Simulation summary

| formula | case | theory | remark | LUMO level of the upper half of the slab relative to vacuum [eV] |
|---|---|---|---|---|
| initially bare a-InGaZnO4 with 6.0 HBr adsorbed per nm² | cell area 1.16 nm² | HSE06//r2SCAN+rVV10 | a rebuilt layer, which a real surface needn't reach; one patch of a glass that a learned potential made | -5.15 |